DFT results

| Compound | Space group | Case | Theory | Remark | Result |
|---|---|---|---|---|---|
| Ca2IrGaO6 | C2/m | +0.75% biaxial strain in the (010) plane | GAM | - | theoretical bandgap energy 0.0 eV |
| ordered Hg0.25Zn0.75Se0.75Te0.25 | R3m, no. 160 | - | PBEsol | - | atomic volume 25 Å^3/atom |
| AtBr2F | Cmc2_1, no. 36 | - | HISS+SOC | - | conduction-band effective mass 1.17 m₀ |
| Ir2GaB2 (iridium gallium boride) | I4/mmm, no. 139 | - | HSE06 | - | mean density of states in a window of roughly ±0.2 eV centred on EF 0.296 states/eV per atom |
| Ti2ScPbBa2O9 | P-3m1, no. 164 | - | MACE-MPA-0 (machine-learned potential) | - | Hill shear modulus 71.78 GPa; E_Hill 183.1 GPa; elastic stiffness c11 237.6 GPa; elastic stiffness c12 87.11 GPa; elastic stiffness c13 84.26 GPa; elastic stiffness c33 238.5 GPa |
| CsMnSb (cesium manganese antimonide) | P4/nmm, no. 129 | - | PBEsol+SOC | - | theoretical smallest direct gap 0.533 eV |
| PbHf4C2As | P-6m2, no. 187 | - | PET-OMat-S (machine-learned potential) | - | Hill shear modulus 84.99 GPa; E_Hill 212.8 GPa; elastic stiffness c11 243.3 GPa; elastic stiffness c12 85.05 GPa; elastic stiffness c13 95.19 GPa; elastic stiffness c33 251.6 GPa |
| Cs2LiTiCl6 (cesium lithium titanium chloride) | P-3m1, no. 164 | - | PBEsol0 | - | magnetic moment per atom 0.1 μB per atom |
| intermetallic Re5FeCo4 | P4/mmm, no. 123 | - | LDA | - | magnetic moment per atom 0.1 μB per atom |
| intermetallic Fe2Pt | C2/m, no. 12 | - | LDA | - | magnetic moment per atom 1.9 μB per atom |
| GaInO3 (gallium indium oxide) | R3m, no. 160 | - | PBEsol | without LO-TO splitting | highest-frequency Γ mode without LO–TO splitting 633 cm^-1 |
| CoCuLuBaO5 | P4mm, no. 99 | - | r2SCAN | - | calculated density 7.605 g cm⁻³; mean distance to the closest neighbouring atom 2.046 angstrom; unit cell dimension a 3.853 angstrom; c 7.570 angstrom; Co-site bond length averaged over the 5 nearest neighbours 1.952 angstrom |
| intermetallic Ca4ZnPb2 | R-3m, no. 166 | - | PBEsol | - | lowest optical phonon frequency at Γ (imaginary shown as negative) 52.02 cm^-1 |
| Ba2AlPbS6 (barium aluminum lead sulfide) | P4/mmm, no. 123 | - | r2SCAN | - | atomic volume 25 Å^3/atom |
| Na2LiNiH6 (sodium lithium nickel hydride) | Fm-3m, no. 225 | pressurized to 3 GPa | AM05 | - | theoretical bandgap energy 0.0 eV |
| NbSi2O6 | P-31m, no. 162 | - | r2SCAN | - | enthalpy of formation -2.8 eV atom⁻¹ |
| intermetallic MnCo3Pd2Ni2 | P-4m2, no. 115 | - | PET-OMat-S (machine-learned potential) | - | lowest optical phonon frequency at Γ (imaginary shown as negative) 111.2 cm^-1 |
| ScAl3B2N6 | P3m1 | at 10 GPa | SCAN | - | mh* (harmonic average over directions) 0.955 m₀ |
| RbLiIrCl6 (rubidium lithium iridium chloride) | P312, no. 149 | - | PBEsol | - | atomic volume 28 Å^3/atom |
| GaVO4 | Cmmm | - | LDA (VWN) | - | conduction-band effective mass 0.72 m₀ |
| rhombohedral perovskite CuLaO3 | - | uniaxially strained by -3% along [0001] | SevenNet-l3i5 (machine-learned potential) | - | E_strained − E_unstrained 5.753 meV/atom; uniaxial stress (tension positive) -5.211 GPa |
| CsRb2Ag3As2 (cesium rubidium silver arsenide) | R-3m, no. 166 | -3% (0001) biaxial strain | r2SCAN | - | atomic volume 30 Å^3/atom |
| ordered Sr1.5Ca1.5Ge5 | C2, no. 5 | - | PBEsol | - | enthalpy of formation -0.5 eV atom⁻¹ |
| W4Ta2C3N3 | P3m1, no. 156 | - | PBEsol | without LO-TO splitting | highest-frequency Γ mode without LO–TO splitting 741 cm^-1 |